Simulation summary

Formula & Space group & Case & Method & Electronic density of states near the Fermi level (within about 0.4 eV) [states/eV per atom] \\
\hline
Zr3AlC2 MAX phase & P63/mmc & In substituting for Al, 1 in 6 & GAM & 0.297 \\
δ-Al$_{3}$Pd$_{2}$ & - & Nb at the Pd position (Nb$_{Pd}$), 1 in 18 & PBEsol & 0.327 \\
La-Sc-Zn compound LaScZn$_{2}$ & #123 & - & r²SCAN & 0.859 \\
Ag-Al compound Ag$_{4}$Al$_{5}$ & #12 & Mg at the Ag position (Mg$_{Ag}$) (next to 5 Ag and 7 Al), 1 in 12 & r²SCAN & 0.313 \\